Calculated properties

[LAK] CdPd₂Ca₂ in Immm, r2SCAN structure, axes a < b < c: ρ₀λ product along a (constant mean free path approximation) = 10.9 ×10⁻¹⁶ Ω m², ρλ along the b axis at constant λ = 15.2 ×10⁻¹⁶ Ω m², ρ₀λ product along c (constant mean free path approximation) = 18.2 ×10⁻¹⁶ Ω m², ρ×λ figure of merit (constant mean free path, from the isotropic average of the conductivity tensor) = 14.1 ×10⁻¹⁶ Ω m²
[r²SCAN + SOC] Al₉Co₂Sr in P6/mmm, r2SCAN structure: ρ₀λ product along a (constant mean free path approximation) = 43.5 ×10⁻¹⁶ Ω m², ρ₀λ product along c (constant mean free path approximation) = 23.3 ×10⁻¹⁶ Ω m², ρ×λ figure of merit (constant mean free path, from the isotropic average of the conductivity tensor) = 33.7 ×10⁻¹⁶ Ω m²
[r²SCAN] Zn₃Ni₂Ca in P6/mmm, r2SCAN structure: ρ₀λ product along a (constant mean free path approximation) = 16.5 ×10⁻¹⁶ Ω m², ρ₀λ product along c (constant mean free path approximation) = 8.15 ×10⁻¹⁶ Ω m², ρ×λ figure of merit (constant mean free path, from the isotropic average of the conductivity tensor) = 12.3 ×10⁻¹⁶ Ω m²
[HSE] OsMo₂B₂ in Pnnm, r2SCAN structure, axes c < a < b: ρ₀λ product along a (constant mean free path approximation) = 17.6 ×10⁻¹⁶ Ω m², ρλ along the b axis at constant λ = 12.9 ×10⁻¹⁶ Ω m², ρ₀λ product along c (constant mean free path approximation) = 9.49 ×10⁻¹⁶ Ω m², ρ×λ figure of merit (constant mean free path, from the isotropic average of the conductivity tensor) = 12.5 ×10⁻¹⁶ Ω m²
[LAK] Ag₂SrGe₂ in I4/mmm, r2SCAN structure: ρ₀λ product along a (constant mean free path approximation) = 18.6 ×10⁻¹⁶ Ω m², ρ₀λ product along c (constant mean free path approximation) = 13.1 ×10⁻¹⁶ Ω m², ρ×λ figure of merit (constant mean free path, from the isotropic average of the conductivity tensor) = 16.3 ×10⁻¹⁶ Ω m²
[LAK] L12 GaPt₃, r2SCAN structure (remark: the lattice has imaginary phonons at 295 K in one or more functionals): ρ₀ × λ, isotropic constant electron mean free path = 11.0 ×10⁻¹⁶ Ω m²
[LAK] InZrPt₂ in Fm3̄m, r2SCAN structure (remark: the lattice has imaginary phonons at 295 K in one or more functionals): ρ₀ × λ, isotropic constant electron mean free path = 9.95 ×10⁻¹⁶ Ω m²
[r²SCAN + SOC] Pd₃S in Cmcm, r2SCAN structure, axes b < c < a: ρ₀λ product along a (constant mean free path approximation) = 19.9 ×10⁻¹⁶ Ω m², ρλ along the b axis at constant λ = 47.5 ×10⁻¹⁶ Ω m², ρ₀λ product along c (constant mean free path approximation) = 42.2 ×10⁻¹⁶ Ω m², ρ×λ figure of merit (constant mean free path, from the isotropic average of the conductivity tensor) = 31.6 ×10⁻¹⁶ Ω m²